Calculations on Ti(cyclo[CCHCHCHCH])Cl3 adsorbed on Al-terminated γ-TiAl(110) with rev-vdW-DF2 yield a d$_{max}$(Ti-Cl) within the adsorbate of 2.55 Å.
With rev-vdW-DF2, we obtain for Ti(CH3C(CH2)CH3)CpCl2 adsorbed on Al-terminated Al3Ti(110) (remark: some starts fell apart, so it may be short-lived) a d$_{max}$(Ti-Cl) within the adsorbate of 2.48 Å.
Calculations on Ti(CH2)Cl3 adsorbed on Si-terminated C54-TiSi2(111) with rev-vdW-DF2 yield a d$_{max}$(Ti-Cl) within the adsorbate of 2.27 Å.